At the vdW-DF-C09 level, Ti2MoN3 in P4/mmm (remark: doubtful: it includes the strain energy of another functional's geometry) shows an energy of mixing from MoN and TiN in the Pm-3m structure of -15.68 meV/atom.